Calculated properties

When one additional He atom incorporated in an amorphous W2N matrix (mean over cells) is calculated with r2SCAN on a learned potential's geometries (remark: a learned potential made the glass; too high, as those sites weren't relaxed in DFT), the median energy of its other sites above the most stable is 2.77 eV.

When an extra C atom in amorphous W2C (mean over cells) is calculated with r2SCAN on a learned potential's geometries (remark: a learned potential made the glass; too high, as those sites weren't relaxed in DFT), the median energy of its other sites above the most stable is 2.27 eV.

When an extra Br atom in amorphous TiSi (mean over cells) is calculated with r2SCAN on a learned potential's geometries (remark: a learned potential made the glass; too high, as those sites weren't relaxed in DFT), the median energy of its other sites above the most stable is 2.44 eV.